First-principles data

compound, system, theory, remark, result
a-InGaZnO4, "Ga atom (with a share of the trapped electrons; neighbours O at 1.87, 1.88 and 1.93 Å; nearest metal In at 2.66 Å; 2.78 Å from the defect) at interstitial H (charge -1; as a hydroxyl; nearest metals Zn at 2.4 Å, Zn at 2.4 Å, Zn at 2.5 Å, In at 2.7 Å and Ga at 2.8 Å)", HSE06 on r²SCAN geometries, "such values missed their lab check; a learned potential made the glass; metals trap two of the electrons, and in HSE06 such forms are almost never as stable as charge +1; includes a lasting rearrangement of the glass", ⁷¹Ga quadrupolar coupling constant C_Q 22.6 MHz; EFG asymmetry parameter η 0.49
"indium gallium oxide (amorphous, 1 In per 1 Ga)", "Ga atom (bonded to 5 O at 1.86 to 2.04 Å), quenched structure 4, no defects", r²SCAN with semicore states, such values missed their lab check; a learned potential made the glass, ⁷¹Ga quadrupolar coupling constant C_Q 7.0 MHz
a-Ga2O3, "Ga atom (bonded to 5 O at 1.87 to 2.07 Å), quenched structure 4, no defects", LAK on r²SCAN geometries, such values missed their lab check; a learned potential made the glass, ⁷¹Ga quadrupolar coupling constant C_Q -15.7 MHz
amorphous In-Ga oxide (In:Ga = 1:2), "Ga atom (bonded to 4 O; 3.77 Å from the defect) at interstitial H (charge +1; as a hydroxyl; nearest metals Ga at 2.5 Å, Ga at 2.5 Å, Ga at 2.7 Å, Ga at 3.3 Å and Ga at 3.5 Å)", HSE06 on r²SCAN geometries, such values missed their lab check; a learned potential made the glass, ⁷¹Ga quadrupolar coupling constant C_Q -12.6 MHz
amorphous In-Ga-Zn oxide (In:Ga:Zn = 1:3:2), "Ga atom (bonded to 4 O at 1.82 to 1.85 Å), defect-free, quenched sample 2", r²SCAN, such values missed their lab check; a learned potential made the glass, ⁷¹Ga quadrupolar coupling constant C_Q -12.2 MHz; EFG asymmetry parameter η 0.36
"gallium zinc oxide (amorphous, 5 Ga per 1 Zn)", "Ga atom (bonded to 5 O; 3.59 Å from the defect) at an O vacancy (charge 0; the missing O was bonded to 2 Ga and 1 Zn; nearest metals Ga at 1.6 Å, Ga at 1.8 Å, Zn at 2.5 Å, Ga at 3.0 Å and Ga at 3.3 Å)", LAK on r²SCAN geometries, such values missed their lab check; a learned potential made the glass, ⁷¹Ga quadrupolar coupling constant C_Q -18.0 MHz
amorphous indium gallium zinc oxide with an atomic ratio of In:Ga:Zn = 2:3:1, "Ga atom (bonded to 5 O; 3.50 Å from the defect) at an O vacancy (charge +2; the missing O was bonded to 2 Ga and 1 Zn; nearest metals Zn at 1.6 Å, Ga at 2.4 Å, Ga at 2.7 Å, Zn at 3.5 Å and Ga at 3.5 Å)", HSE06 on r²SCAN geometries, such values missed their lab check; a learned potential made the glass, ⁷¹Ga quadrupolar coupling constant C_Q -21.5 MHz
"indium gallium oxide (amorphous, 3 In per 1 Ga)", "Ga atom (bonded to 4 O; 2.89 Å from the defect) at an O vacancy holding two H (charge 0; as two H on metals; the missing O was bonded to 1 In and 2 Ga; nearest metals Ga at 1.8 Å, In at 2.2 Å, Ga at 2.5 Å, Ga at 2.9 Å and Ga at 3.5 Å)", LAK on r²SCAN geometries, such values missed their lab check; a learned potential made the glass, ⁷¹Ga quadrupolar coupling constant C_Q 11.1 MHz
amorphous In-Ga-Zn oxide (In:Ga:Zn = 1:3:6), "Ga atom (bonded to 4 O; 2.86 Å from the defect) at interstitial H (charge -1; as a hydroxyl; nearest metals Zn at 2.4 Å, Zn at 2.5 Å, Ga at 2.8 Å, Ga at 2.9 Å and Zn at 2.9 Å)", r²SCAN, "such values missed their lab check; a learned potential made the glass; it may ionize in a larger cell; metals trap two of the electrons, and in HSE06 such forms are almost never as stable as charge +1", ⁷¹Ga quadrupolar coupling constant C_Q 18.4 MHz; EFG asymmetry parameter η 0.59
amorphous indium gallium zinc oxide with an atomic ratio of In:Ga:Zn = 2:2:1, "Ga atom (neighbours O at 1.89, 1.97, 1.99, 2.06 and 2.07 Å; H at 1.78 Å; nearest metal In at 3.10 Å; 1.78 Å from the defect) at interstitial H (charge -1; as H on metal; nearest metals Ga at 1.8 Å, In at 2.0 Å, In at 2.7 Å, In at 3.0 Å and Ga at 3.0 Å)", HSE06 on r²SCAN geometries, such values missed their lab check; a learned potential made the glass; usually not the lowest form at this charge, ⁷¹Ga quadrupolar coupling constant C_Q 14.8 MHz; EFG asymmetry parameter η 0.69